At the r2SCAN+rVV10 level, Ir(111) on MgF2(100) (rutile structure) (remark: this method failed a lab check: a work of adhesion's change between two substrates) shows a work of separation of 0.350 J/m^2, a work of adhesion (limited to the metal's work of cohesion) of 0.350 J/m^2 and a contact angle θ of 152 °. According to r2SCAN+rVV10, SnS/PtS₂ bilayer has an interface binding energy of 19.7 meV/Å^2, a vertical distance between the layers of 3.18 Å and an interface dipole barrier of -0.403 eV. According to r²SCAN, the barium zinc oxide (022̄1) surface [P3₁21] has a specific surface energy of 0.91 J/m^2. At the HSE06 with r2SCAN's spin-orbit shift level, HfSe2 on WSe2 shows a theoretical band gap E_g of WSe₂ of 1.72 eV and a theoretical band gap E_g of HfSe₂ of 1.13 eV. According to DD-r2SCANH with spin-orbit coupling, In₃CuP₂S₂ [P4̄m2] has a theoretical band gap of 0.89 eV. At the r2SCAN+rVV10 level, P6/mmm SrPd5(0001) on Fm-3m CaF2(110) shows a smallest cross-interface atomic separation of 2.43 Å and a potential step due to the interface dipole of 1.40 eV. According to r2SCAN+rVV10, hexagonal Ti₂AlC(0001) on top of hexagonal AuSn(0001) has a work of separation of 3.52 J/m^2, a smallest cross-interface atomic separation of 2.67 Å and a ΔΦ (Ti₂AlC relative to AuSn) of 0.0345 eV. According to r2SCAN+rVV10 with HSE06 band edges, Fm-3m MgS(100) on C2/c GdNbO4(110), fit 2 (remark: 4f levels left out) has a valence band offset E_v(MgS) − E_v(GdNbO₄) of 1.53 eV and a conduction band offset E_c(MgS) − E_c(GdNbO₄) of 0.173 eV. According to r2SCAN+rVV10, antifluorite Ir₂P(100) on top of monoclinic Ba₂ZnO₃(001) has a smallest cross-interface atomic separation of 2.12 Å and a potential step due to the interface dipole of 2.77 eV. According to r2SCAN+rVV10, tetragonal AgLaOS(001) on top of monoclinic Te₂O₅(100) has a work of separation of 1.15 J/m^2, a smallest cross-interface atomic separation of 2.16 Å and a potential step due to the interface dipole of -3.25 eV. According to r²SCAN, Zn₂V [I4/mmm] has a ρ of 7.26 g/cm^3, an E_hull (compound itself excluded from the hull) of -23 meV/atom, an E_coh of 2.64 eV atom⁻¹ and a DOS(E_F) of 0.31 per eV per atom. According to r2SCAN+rVV10, Fm-3m CaS(100) on Fd-3m Si(110), fit 4 has a work of separation of 0.578 J/m^2, a smallest cross-interface atomic separation of 2.39 Å and a potential step due to the interface dipole of -2.18 eV.